Calculated properties

crystal; case; theory; remark; result
polar orthorhombic (Pca21) HfO2 with Si on 6.25% of the cation sites; (111) film at +2% biaxial strain, one quasi-random Hf30Si2O64 cell, uniform polarization reversal through the tetragonal structure; LDA; "not checked against measurements; the polar phase is strongly distorted; the tetragonal structure is distorted"; "activation barrier for ferroelectric switching 19.3 meV per formula unit; ΔE between final and initial polarization states, E_final − E_initial, with dopants kept on their original sites 10.4 meV per formula unit; switched charge density along c divided by two (P_s) 39.0 μC/cm2"
polar orthorhombic (Pca21) ZrO2 with Ti on 6.25% of the cation sites; (001) film at -2% biaxial strain, one quasi-random Zr30Ti2O64 cell, lowest unconstrained path found for polarization reversal in 32 formula units; GGA-PBEsol; "not checked against measurements; the path passes a structure below both polar states"; activation barrier for ferroelectric switching 25.6 meV per formula unit
wurtzite Al0.75Sc0.25N with Gd on 4.17% of the cation sites; stress-free, one quasi-random Al34Sc12Gd2N48 cell, uniform polarization reversal through the layered hexagonal structure; HSE06 on r2SCAN+rVV10 geometries; not checked against measurements; activation barrier for ferroelectric switching 139.1 meV per formula unit
columnar-ordered Mg-substituted wurtzite ZnO (Mg on 50% of cation sites, filled columns parallel to the c axis); free of stress, Zn24Mg24O48 per cell, coherent 180° polarization switching through the hexagonal layered form; HSE06 on r2SCAN+rVV10 geometries; not checked against measurements; activation barrier for ferroelectric switching 52.0 meV per formula unit
polar orthorhombic (Pca21) ZrO2 with Ce on 6.25% of the cation sites; (001)-oriented film at -1% epitaxial strain, biaxial, one Zr30Ce2O64 special quasirandom structure, uniform switching through the t-phase; r2SCAN+rVV10; not checked against measurements; "activation barrier for ferroelectric switching 34.5 meV per formula unit; ΔE between final and initial polarization states, E_final − E_initial, with dopants kept on their original sites 2.7 meV per formula unit; switched charge density along c divided by two (P_s) 54.1 μC/cm2"
Er-substituted wurtzite GaN (8.33% cation-site substitution); no applied stress, one quasirandom Ga44Er4N48 supercell, lowest-energy route found for polarity inversion of 48 f.u., path unconstrained; r2SCAN+rVV10; not checked against measurements; activation barrier for ferroelectric switching 104.1 meV per formula unit
o-Hf0.5Zr0.5O2 (Pca2₁, polar); (001) thin film, in-plane biaxial strain -1%, one Hf16Zr16O64 quasirandom supercell, homogeneous ferroelectric switching along the Pbcm path in which O²⁻ penetrates the cation planes; GGA-PBEsol; not checked against measurements; "activation barrier for ferroelectric switching 153.1 meV per formula unit; switched charge density along c divided by two (P_s) 66.3 μC/cm2"
wurtzite AlN with B on 2.08% of the cation sites; stress-free, one quasi-random Al47BN48 cell, uniform polarization reversal through the layered hexagonal structure; HSE06 on r2SCAN+rVV10 geometries; not checked against measurements; activation barrier for ferroelectric switching 237.2 meV per formula unit
polar orthorhombic (Pca21) ZrO2 with Mg on 3.12% of the cation sites and compensating vacancies on 1.56% of the O sites; (111) film at -2% biaxial strain, one quasi-random Zr31MgO63 cell, uniform polarization reversal with oxygen crossing the cation planes, through Pbcm; r²SCAN; not checked against measurements; "activation barrier for ferroelectric switching 122.8 meV per formula unit; ΔE between final and initial polarization states, E_final − E_initial, with dopants kept on their original sites 0.4 meV per formula unit; switched charge density along c divided by two (P_s) 65.4 μC/cm2"
wurtzite-structure AlN containing 25 at.% calcium and 25 at.% silicon relative to total cations; no applied stress, one quasirandom Al24Ca12Si12N48 supercell, lowest-energy route found for polarity inversion of 48 f.u., path unconstrained; LDA; "not checked against measurements; the path passes a structure below both polar states"; activation barrier for ferroelectric switching 28.0 meV per formula unit
wurtzite Al0.67Sc0.33N with Ge on 6.25% of the cation sites and compensating vacancies on 2.08% of the cation sites; stress-free, one quasi-random Al28Sc16Ge3N48 cell, uniform polarization reversal through the layered hexagonal structure; GGA-PBEsol; not checked against measurements; "activation barrier for ferroelectric switching 70.9 meV per formula unit; ΔE between final and initial polarization states, E_final − E_initial, with dopants kept on their original sites -1.0 meV per formula unit; switched charge density along c divided by two (P_s) 107.1 μC/cm2"
HfO2:Mg (Pca2₁, 3.12% cation-site substitution, 1.56% of O sites vacant for charge balance); (111) film, +2% biaxial strain, Hf31MgO63 SQS cell, homogeneous polarization switching with polar and spacer layers interchanged; LDA; "not checked against measurements; another path to the same state is lower"; activation barrier for ferroelectric switching 96.7 meV per formula unit